Computed values

crystal  space group  functional  energy of mixing from BeCd4S2Te3 and ZnCd4S2Te3 in the R3m structure [meV/atom]
BeZnCd₈S₄Te₆  #6  GGA-PBEsol  -1.332